First-principles data

SmNiP (0001) (P6$_{3}$/mmc), nonmagnetic calculation / r²SCAN / work function: 2.4 eV
CaPtAl$_{6}$ (102) (P4/mmm) / r²SCAN / work function: 4.3 eV
Sc$_{2}$Ge (210) (Pnma) / r2SCAN+rVV10 / work function: 3.8 eV
CeRhZn2 (Cmcm), (110) surface / r²SCAN / work function: 2.3 eV
NiAs-type PtSb (10$\bar{1}$0) (P6$_{3}$/mmc) / r²SCAN / work function: 4.6 eV
TaRuB (001) (Pmma) / r2SCAN+rVV10 / work function: 4.9 eV
HfTiZnN (P63mc), (10-10) surface / r²SCAN / work function: 3.6 eV
Sc3TlB (Pm-3m), (110) surface / GGA-PBEsol / work function: 2.9 eV
anti-CdI2-type Ti$_{2}$O (01$\bar{1}$1) / r²SCAN / work function: 3.5 eV
Sc2BiTe (Pbcm), (100) surface / GGA-PBEsol / work function: 3.5 eV
Ti2Se (Pnnm), (010) surface / r2SCAN+rVV10 / work function: 4.0 eV
CaZr$_{2}$Ir$_{2}$ (105) (I4/mmm) / r²SCAN / work function: 3.2 eV